Crystal  Space group  Theory  Result
Sc2AsSe  R-3m  phonons alone in PBEsol, at 300 K  mean free path of electrons at 300 K 8.2 nm
VMo₇  P4/mmm, tetragonal  phonons alone in r2SCAN, at 300 K  mean free path of electrons at 300 K 13.6 nm; phonon-limited resistivity at 300 K in r2SCAN, with any correction for spin-orbit coupling 6.43 μΩ cm